Simulation summary

When the band of the Si-O stretch of OH bonded to Si (2 modes per cell) at the reacting site before the step O-Ru(C5H5)* + H2O → O-Ru(OH)* + CpH (earlier: RuCp2 binds at O-H and loses Cp as CpH) on hydroxylated α-cristobalite SiO₂(101) (single silanols, 4.9 OH/nm²) (slab model with a cell area of 1.6 nm²) is calculated with r2SCAN+rVV10 (remark: not checked against measurements), the infrared intensity (per cell, field normal to the surface) is 130 km/mol.